{"compound": "C54-TiSi₂", "system": "Cr-on-Ti substitution", "method": "RPBE", "remark": "not checked against measurements", "relaxation volume [Å³]": -7.5, "local moment on the solute [μB]": 0.0, "change in the total moment from the defect [μB]": 0.0, "slope of the formation energy with tensile biaxial strain in the (001) plane [meV/%]": 100, "slope of the formation energy with tensile strain under uniaxial stress along [100] [meV/%]": 47}
{"compound": "MoP", "space_group": "P6̄m2, no. 187", "system": "isolated 0.84 nm thick (101̄0) slab, 6 atomic layers, unlike faces with the top one P-terminated, with 9.7 Cl atoms/nm² adsorbed in an ordered layer on the top face, 300 K, current along [0001]", "method": "PBEsol on rescaled r²SCAN geometries", "remark": "not checked against measurements; the adsorbed atoms are so close that they probably repel and overlap", "ballistic conductance per width (Fermi level shifted by -0.2 eV) [G₀/nm]": 7.59, "ballistic conductance per width (Fermi level shifted by -0.1 eV) [G₀/nm]": 8.14, "ballistic conductance per width (Fermi level shifted by +0.1 eV) [G₀/nm]": 7.10, "ballistic conductance per width (Fermi level shifted by +0.2 eV) [G₀/nm]": 6.07}
{"compound": "Hf₀.₅Zr₀.₅O₂, polar orthorhombic phase (Pca21)", "system": "(001) film at -3% biaxial strain, one quasi-random Hf16Zr16O64 cell, uniform polarization reversal with oxygen crossing the cation planes, through Pbcm", "method": "r²SCAN+rVV10", "remark": "this method missed its lab check; real films switch at far lower fields", "intrinsic coercive field from the path's steepest slope (forward) [MV/cm]": 18.5, "intrinsic coercive field from the path's steepest slope (backward) [MV/cm]": 18.6}
{"compound": "first transition state in the aqueous cleavage of the Ge-Ge bond of Ge(GeH3)(OH)2-GeH3 (a cluster model of germanium) by HF with HCl", "system": "3 further explicit waters, etchant at 1 mol/L, its parts already together, associative path; at this point: Ge-F forms and 3 H transfers", "method": "B3LYP-D4/C-PCM", "Ge-Ge distance (bond to the leaving group) [Å]": 2.444, "magnitude of the imaginary frequency [cm-1]": 160, "Ge-F distance (forming bond) [Å]": 2.343, "angle between the forming bond and the bond to the leaving group [degrees]": 82}